Simulation summary

Calculations on the [Ni(C2H8N2)(OH)(H2O)3]⁺ cation in water (octahedral, triplet, ligand bound by 2 amine N; ligand, in any protonation state: ethylenediamine) with B3LYP-D4/C-PCM with 12 explicit outer waters yield a Ni–N(ligand amine) distance (mean) of 2.107 angstrom, a d_avg(Ni–OH) of 2.055 angstrom, a mean Ni–O(H2O) bond length of 2.167 angstrom, a no. of H-bonds donated to outer H₂O of 7 and a hydrogen-bond number NHB (donor: outer waters, acceptor: solute) of 4.

With r2SCAN on r2SCAN+rVV10 geometries, we obtain for a surface Ru atom (bonded to H and 9 Ru, and to C of the adsorbate; level with the adsorbate-free surface's top heavy atom) beside the adsorbed product of the step AlMe3 → AlMe2* + Me* on bare Ru(0001) (coverage 0.99 per nm²) (remark: the product may have lower forms) a Bader charge on Ru in the ground state of 0.04 e and a q_Bader(Ru) with the core hole (hole charge included) of -0.24 e.

Calculations on CH* on Si-terminated CoSi2(111) with rev-vdW-DF2 (remark: this method missed its lab check) yield a formation energy referenced to gas-phase CH4 and H2 of 1.89 eV.

Calculations on the point defect Os_Hf in monoclinic hafnium(IV) oxide (overall spin moment 1 μB when the defect charge is -1, 0 μB when it is -2) with HISS (remark: such barriers missed their lab check, and real ones can be far lower) yield a height of the crossing point above the initial-state minimum in the configuration coordinate diagram, electron capture at q = -1 of 0.01 eV and a ΔEb for e⁻ capture (Marcus), initial charge state -1 of 0.00 eV.